Simulation summary

disordered RuO$_2$ layer on Ru(0001) with 3.8 OH per nm² (a model of ruthenium's native oxide) versus amorphous SiO$_2$ with 4.1 OH per nm², initial uptake of tetrakis(dimethylamido)titanium with no inhibitor, precursor at 10 Pa / transition-state theory on optB88-vdW//r2SCAN+rVV10 (no better than guessing on published processes) (remark: r2SCAN+rVV10 missed its lab check on sticking probabilities; first steps on ideal surfaces, not a film's selectivity; one patch of a glass that a learned potential made; the slab has a lower form; this approach missed its lab check on selectivity; uptake on SiO2 may be too high; uptake on oxidised Ru may be too high) / decades of uptake selectivity, oxidised Ru over SiO$_2$, at 150 °C 0.0 / decades of uptake selectivity, oxidised Ru over SiO$_2$, at 250 °C 0.0 / decades of uptake selectivity, oxidised Ru over SiO$_2$, at 350 °C 0.0